Computed values

DFT-PBEsol predicts that a neutral Zn vacancy (site 1 of 2) in MgCdZn2O4 (P1) (32-atom cell) has an average nearest-neighbor outward relaxation at the defect site of 0.175 Å and a largest displacement magnitude among host-lattice atoms of 0.283 Å.
PET-OMAD-S (machine-learned potential) predicts that a neutral C interstitial in ZrTa2C3 (Pmmm) (24-atom cell, from the pure elements) has an E_form of 4.3 eV.
HSE03 predicts that the (110) surface of chalcopyrite ZnSiAs2 (I-42d) (5.9 Å film) has a calculated direct gap Eg,dir of 0.432 eV. Experiment gives bulk ZnSiAs2 (I-42d) a smallest direct gap of 2.12 eV (300 K, reflectance spectra).
DFT-PBEsol gives a (11-20) slab of rhombohedral InGaZnO4 (IGZO) (R3m) (6.6 Å thick) a surface formation energy of 1.1 J m⁻².
PBE0@PBE gives a (11-20) slab of rhombohedral AgTaO3 (silver tantalate) (R-3c) (5.5 Å thick) a calculated direct gap Eg,dir of 4.817 eV.
RPBE gives a Sn atom occupying a Ti lattice site in rhombohedral BTO (1-in-7 replacement) a calculated max. energy gap near EF of 2.635 eV and a calculated ε(lowest unoccupied) − ε(highest occupied) of 2.635 eV. Experimentally, undoped BaTiO3 (tetragonal, P4mm) has a band gap of 3.2 eV.
DFT-r2SCAN predicts that a (11-20) slab of rhombohedral InGaAsSb (R3m) (4.3 Å thick) has a valence band maximum below the vacuum level of 5.3 eV.
DFT-PBEsol gives a (11-20) slab of rhombohedral ordered Cd0.5Zn0.5Se (R3m) (6.2 Å thick) a surface formation energy of 0.4 J m⁻².